Calculated properties

Σ3 (111)[1-10] symmetric tilt grain boundary in fluorite NiSi2, tension normal to the boundary at 0 K, lateral lattice fixed, 30-site bicrystal, minimum width 3.8 Å, boundary spacing 16 Å, 450 eV cutoff; RPBE (remark: not checked against measurements; usually a few % past an instability); σ_ideal (peak normal tensile stress): 11.5 GPa
titanium(III) nitride (Fm3̄m, No. 225), ordered alloy with Zr substituting for 1 of 8 Ti atoms, neutral Ti7ZrN8 cell of symmetry Fm-3m, in tension along [100], other stresses relaxed; r2SCAN (remark: not checked against measurements; earlier instabilities weren't tested; the pure host has one before its peak); ideal strength in tension (first peak of the true stress vs. strain curve): 32.6 GPa; engineering strain at the peak of the tensile stress–strain curve: 15 %; solute-induced relative change in the host's ideal strength in tension: -4.2 %